{"formula": "TlPbIBr₂", "sg": "No. 36", "xc": "AM05", "conduction-band effective mass [m_e]": 0.45}
{"formula": "CrTe₂", "sg": "No. 58", "xc": "HSE06", "remark": "not the ground state", "calculated band gap [eV]": 0.0}
{"formula": "Hg3Zn5S6Te2", "sg": "P3m1", "xc": "r2SCAN", "formation energy [eV/atom]": -0.6}
{"formula": "Hf₅ZrZn₂O₂", "sg": "No. 38", "xc": "PBEsol", "electronic DOS in a window of about ±0.2 eV centered on the Fermi energy [states/eV per atom]": 0.635}
{"formula": "LaPt₄NiGa₂", "sg": "No. 166", "xc": "PET-OMat-S (machine-learned potential)", "mean atomic volume [Å³ per atom]": 18}
{"formula": "C₇H₅BrS₂", "sg": "No. 4", "xc": "HSE06+D3(BJ)", "remark": "doubtful: it includes the strain energy of another functional's geometry", "formation energy [eV/atom]": 0.1}
{"formula": "ZrFeCo", "sg": "No. 74", "xc": "r2SCAN", "electronic DOS in a window of about ±0.2 eV centered on the Fermi energy [states/eV per atom]": 0.801, "spin polarization near E_F [%]": -15.78, "maximum spin magnetic moment on a single atom [μ_B]": 2.514}
{"formula": "NbReSe4", "sg": "Pm", "xc": "rVV10", "mean atomic volume [Å³ per atom]": 22}
{"formula": "MgSc₂N", "sg": "No. 194", "xc": "r2SCAN", "mean atomic volume [Å³ per atom]": 18}
{"formula": "Pd₆SiC₂", "sg": "No. 174", "xc": "HSE06", "calculated band gap [eV]": 0.0}
{"formula": "Pd7Al3", "sg": "C2/m", "case": "-2.4% biaxial strain in the (010) plane, other dimensions held", "xc": "HSE06", "calculated band gap [eV]": 0.0}
{"formula": "HfTiS3Se", "sg": "Pm", "xc": "HSE06+D3", "calculated E_g (direct) [eV]": 0.931}
{"formula": "Sn₄S₂Se₅Te", "sg": "No. 156", "xc": "HSE06+D3(BJ)", "remark": "doubtful: it includes the strain energy of another functional's geometry", "formation energy [eV/atom]": -0.4}
{"formula": "BaMn2PSb", "sg": "I4mm", "case": "spins ferromagnetic", "xc": "LDA", "electronic DOS in a window of about ±0.4 eV centered on the Fermi energy [states/eV per atom]": 0.776, "spin polarization near E_F [%]": -23.08, "maximum spin magnetic moment on a single atom [μ_B]": 1.617}
{"formula": "Ba₆CdBiSb", "sg": "No. 174", "xc": "r2SCAN", "electronic DOS in a window of about ±0.2 eV centered on the Fermi energy [states/eV per atom]": 0.517}
{"formula": "Sc5PSe4", "sg": "I4/m", "case": "-1.6% uniaxial strain along [100]", "xc": "MACE-MPA-0 (machine-learned potential)", "mean atomic volume [Å³ per atom]": 20}
{"formula": "ZrSnSe2Te2", "sg": "P2/m", "xc": "rev-vdW-DF2", "formation energy [eV/atom]": -0.7}
{"formula": "Ca₂CoO₃Br", "sg": "No. 129", "xc": "HSE06+D3(BJ)", "calculated band gap [eV]": 2.8}
{"formula": "Na₂ThSb₂", "sg": "No. 164", "case": "under +1.5% shear between [11̄00] and [112̄0]", "xc": "HSE06", "average nearest-neighbor distance [angstrom]": 3.091, "shortest Na–X distance (X in the first shell) [angstrom]": 3.061, "maximum distance from Na to its first-shell neighbors [angstrom]": 3.380}
{"formula": "UCo₄Al", "sg": "No. 216", "xc": "PBEsol+SOC", "electronic DOS in a window of about ±0.2 eV centered on the Fermi energy [states/eV per atom]": 1.400}
{"formula": "Mn₃Si", "sg": "No. 194", "case": "120° magnetic order", "xc": "r2SCAN", "electronic DOS in a window of about ±0.2 eV centered on the Fermi energy [states/eV per atom]": 0.338, "maximum spin magnetic moment on a single atom [μ_B]": 3.215, "experiment": "Mn3Si (DO3, Fm-3m): ordered moment = 0.19 μB (for Mn, A,C site)"}
{"formula": "In₃Al₂GaN₅P", "sg": "No. 8", "xc": "r2SCAN", "crystallographic density D_x [g cm⁻³]": 5.446, "average nearest-neighbor distance [angstrom]": 2.029, "lattice parameter a [angstrom]": 12.89, "cell parameter along the b axis [angstrom]": 3.424, "cell parameter along the c axis [angstrom]": 8.217, "β (conventional cell) [deg]": 106.8}
{"formula": "CoS2O7", "sg": "P-1", "xc": "r2SCAN", "magnetic moment [μB per atom]": 0.3}
{"formula": "Fe₂LaO", "sg": "No. 74", "xc": "PBEsol", "electronic DOS in a window of about ±0.2 eV centered on the Fermi energy [states/eV per atom]": 0.570, "spin polarization near E_F [%]": -35.32, "maximum spin magnetic moment on a single atom [μ_B]": 0.916}